Formula	Space group	Functional	ΔE_ads (molecularly adsorbed H2S, this calculation's functional) [eV]
TlIn7P8 (110)	F-43m	r2SCAN+rVV10	-0.87